When Y2S3 (monoclinic, P21/m) is measured, the band gap is 2.58 eV. We ran DFT (r2SCAN) on orthorhombic Y<sub>2</sub>S<sub>3</sub> (Pnma) and found that its theoretical direct gap E<sub>g</sub>^dir is 1.16 eV.
When the (11-21) surface of Fe2P-type Pt<sub>2</sub>Ge (slab: large) is calculated with learned potential, on a structure that it relaxed and DFT didn't, the O adsorption energy from a machine-learned potential (geometry optimized with that potential, not DFT) is 1.34 eV, the ML-potential ΔE<sub>ads</sub>(OH) on the ML-relaxed, not DFT-relaxed, structure is 0.15 eV and the adsorption energy difference (O minus OH) from a machine-learning interatomic potential at its own optimized geometry without DFT reoptimization is 1.19 eV.
When the (101) surface of tetragonal Zr<sub>4</sub>NbGe<sub>3</sub> (I4/mcm) is calculated with DFT (r2SCAN), the E<sub>vac</sub> − E<sub>F</sub> is 3.6 eV.
We ran DFT (r2SCAN) on the (110) surface of FeNi2Zn (I4/mmm) and found that its γ<sub>surf</sub> is 2.3 J/m².
We ran DFT (r2SCAN) on monoclinic Mg<sub>2</sub>RuSi<sub>2</sub> (C2/m) and found that its average volume per atom is 17 Å^3/atom.
We ran DFT (r2SCAN) on MgPtTe (F-43m) and found that its magnetic moment is 0.0 Bohr magnetons per atom.
When tetragonal LaCo<sub>3</sub>Al<sub>3</sub> (P4/nmm) (compare: mixture) is calculated with LDA against the same mixture relaxed again, the formation energy with respect to competing phases (LDA) is 45 meV atom⁻¹.
When hexagonal BaCaSi (P-62m) is calculated with r²SCAN+rVV10, the formation energy per atom is -0.5 eV atom⁻¹.
When cubic LiCu<sub>2</sub>Al (Fm-3m) is calculated with DFT (r2SCAN), the formation energy per atom is -0.2 eV atom⁻¹.
When trigonal MgBe<sub>2</sub>N<sub>2</sub> (P-3m1) is calculated with HSE06 with spin-orbit coupling where it matters, at 300 K, the HSE06 hole DOS mass is 1.85 m_e.
When triclinic Dy<sub>16</sub>O<sub>23</sub>(O<sub>2</sub>) (P1) is calculated with DFT (r2SCAN), the G is 67 GPa and the elastic modulus (E) is 174 GPa.
We ran DFT (r2SCAN) on orthorhombic Pd<sub>3</sub>AsS<sub>5</sub> (P2<sub>1</sub>2<sub>1</sub>2<sub>1</sub>) and found that its incompressibility is 57 GPa.